First-principles data

hydroxylated ZnO (wurtzite) (0001), 5.6 bridging OH/nm^2, reaction O-In(acac)2* + H2O → O-In(OH)(acac)* + Hacac (co-reactant's ligand exchange; following O-H* + In(acac)3 → O-In(acac)2* + Hacac; the grafted In is bonded to one O and one OH of the surface), 1.08 nm² surface cell
functional: r2SCAN+rVV10
remark: the polar slab has an unscreened field
zero-point correction to the activation barrier (from an intermediate): -0.05 eV
zero-point correction to the transition-state energy (relative to the separated reactants): 0.09 eV
zero-point correction to the adsorption energy before reaction: 0.15 eV
zero-point correction to the reaction energy (from the separated reactants to the separated products): 0.08 eV

Nb(110) surface, no adsorbates or surface termination groups, reaction NH3 → NH2* + H* (dissociative adsorption), 1.23 nm² surface cell
functional: r2SCAN+rVV10
zero-point correction to the activation barrier (from the adsorbed state): -0.21 eV
zero-point correction to the transition-state energy (relative to the separated reactants): -0.13 eV
zero-point correction to the adsorption energy before reaction: 0.09 eV
zero-point correction to the reaction energy (from the separated reactants to the product): -0.11 eV

hydrogen-passivated silicon (110) surface outside the reaction site, reaction NH3(g) → NH2* + H* (dissociative adsorption) at two top atoms that face each other across a trough (bare Si and bare Si), 1.25 nm² surface cell
functional: r2SCAN+rVV10
zero-point correction to the activation barrier (from the adsorbed state): -0.15 eV
zero-point correction to the transition-state energy (relative to the separated reactants): -0.04 eV
zero-point correction to the adsorption energy before reaction: 0.11 eV
zero-point correction to the reaction energy (from the separated reactants to the product): -0.02 eV

bare TiO2 anatase (001), etch step CCl4(g) → CCl3 (near the surface, with no covalent bond to it) + Cl (on 1 Ti), with the surface's Ti-O and Ti-O parted, where the CCl3 is held as a cation (CCl4 breaking its C-Cl bond), 1.28 nm² surface cell
functional: r2SCAN+rVV10
remark: the saddle may be that of another motion; the surface is metastable, as it has a lower form
zero-point correction to the activation barrier (from the adsorbed state): 0.01 eV
zero-point correction to the transition-state energy (relative to the separated reactants): 0.03 eV

5-coordinated surface site of GaF3 (01-12), ligand transfer F* + Ga(NMe2)3 → NMe2* + GaF(NMe2)2, which hands NMe2 to a top Ga atom (originally bonded to 5 F), 2.01 nm² surface cell
functional: r2SCAN+rVV10
remark: the saddle may be that of another motion
zero-point correction to the activation barrier (from the adsorbed state): -0.07 eV
zero-point correction to the transition-state energy (relative to the separated reactants): 0.04 eV

amorphous Si3N4 with 4.3 F and 4.3 NH per nm², etch step (*N)3SiF + H(g) → (*N)2SiHF + *N• (H• breaking the Si-N back bond, from the Si side), at a site with one Si that starts bonded to F at 1.58, N at 1.73, N at 1.77 and N at 1.80 Å, whose 1.80 Å bond breaks, 1.16 nm² cell
functional: r2SCAN+rVV10
remark: one patch of a glass that a learned potential made; one site of one small amorphous model; the surface is metastable, as it has a lower form
zero-point correction to the activation barrier (from the adsorbed state): 0.03 eV
zero-point correction to the transition-state energy (relative to the separated reactants): 0.14 eV
zero-point correction to the adsorption energy before reaction: 0.1 eV

hydroxylated α-cristobalite SiO2(101) (single silanols, 4.9 OH/nm²), reaction O-H* + Ge(OEt)4 → O-Ge(OEt)3* + EtOH (first ligand exchange), 1.63 nm² supercell
functional: r2SCAN+rVV10
zero-point correction to the activation barrier (from the adsorbed state): -0.08 eV
zero-point correction to the transition-state energy (relative to the separated reactants): -0.09 eV
zero-point correction to the adsorption energy before reaction: 0.00 eV
zero-point correction to the reaction energy (from the separated reactants to the separated products): 0.00 eV

amorphous Si2N2O terminated with 1.7 NH2, 3.4 OH and 3.4 NH groups per nm², etch step (*N)(*O)2Si(NH2) + HF(g) → (*O)2SiF(NH2) + *NH (HF breaking the Si-N back bond), at the Si atom initially bonded to two O (1.63, 1.64 Å) and two N (1.71, 1.72 Å), 1.72 Å bond cleaved, 1.18 nm² surface cell
functional: r2SCAN+rVV10
remark: one patch of a glass that a learned potential made; one site of one small amorphous model; the surface is metastable, as it has a lower form
zero-point correction to the activation barrier (from the adsorbed state): -0.08 eV
zero-point correction to the transition-state energy (relative to the separated reactants): 0.01 eV
zero-point correction to the adsorption energy before reaction: 0.09 eV